First-principles data

formula, space group, case, method, remark, surface energy [J/m²]
Ni3Si, I4/mmm, "(100) surface, 3.5 Å film", r²SCAN, -, 2.27
Ti2ScN2, Immm, "(100)-oriented surface, 9.3 Å slab", vdW-DF2, doubtful: it includes the strain energy of another functional's geometry, 2.17
CrTi2HfC4, C2/m, "(010)-oriented surface, 6.1 Å slab", SevenNet-l3i5 (machine-learned potential), -, 2.78
InRh2Ba, R-3m, "(10-10)-oriented surface, 5.3 Å slab", HSE, doubtful: it includes the strain energy of another functional's geometry, 0.77
cesium hexafluoroiodate(V) (CsIF6), R-3, "(11-20)-oriented surface, 8.1 Å slab", PET-MAD-S 1.6 (machine-learned potential), -, 0.04
IrSn4, P4/nbm, "(100) surface, 9.5 Å film", HSE, doubtful: it includes the strain energy of another functional's geometry, 1.05
IrFe4, I4/m, "(110)-oriented surface, 9.1 Å slab", HSE, doubtful: it includes the strain energy of another functional's geometry, 2.11
InPdPtLa, P-6m2, "(11-20)-oriented surface, 11.5 Å slab", SCAN+rVV10, doubtful: it includes the strain energy of another functional's geometry, 1.28
RuHfSi, Pnma, "(010)-oriented surface, 8.1 Å slab", PET-OMAD-S (machine-learned potential), -, 2.53
SrSnO3, Cmcm, "(110) surface, 9.2 Å film", HSE, -, 1.08
Pb2CdSnTe4, R3m, "(11-20) surface, 4.5 Å film", GGA-PBEsol, -, 0.21
AlTi4C2S, P-6m2, "(11-20)-oriented surface, 4.7 Å slab", HSE, doubtful: it includes the strain energy of another functional's geometry, 2.53
CrPdO4, I41md, "(110)-oriented surface, 4.5 Å slab", r²SCAN+rVV10, doubtful: it includes the strain energy of another functional's geometry, 0.89
ordered Cs0.5Rb0.5Au, Amm2, "(110)-oriented surface, 12.1 Å slab", revTPSS, doubtful: it includes the strain energy of another functional's geometry, 0.16
Nb5Ge, Cmmm, "(010) surface, 20.3 Å film", SevenNet-l3i5 (machine-learned potential), -, 2.16
Mo2Al, P-3m1, "(10-11) surface, 6.6 Å film", EAM (force field), -, 2.23
Sc4Pd2Al, R-3m, "(0001) surface, 14.7 Å film", HSE, doubtful: it includes the strain energy of another functional's geometry, 0.97
In2GaAs2Sb, P-3m1, "(10-10) surface, 13.6 Å film", GGA-PBEsol, -, 0.66
RhHf5Sb2, I4/mcm, "(101)-oriented surface, 4.9 Å slab", r²SCAN, -, 1.41
FePt2, I41/amd, "(001) surface, 23.0 Å film", LDA, doubtful: it includes the strain energy of another functional's geometry, 3.09
SrRh2, P63/mmc, "(10-10) surface, 4.7 Å film", r²SCAN, -, 1.11
ZnRh5W4, P4/mmm, "(110)-oriented surface, 3.9 Å slab", GGA-PBEsol, -, 3.02
Tl3Fr2I5, C2/m, "(010)-oriented surface, 10.1 Å slab", r²SCAN, -, 0.13
Zn8Ag2Ir, Immm, "(001)-oriented surface, 17.0 Å slab", r²SCAN, -, 1.03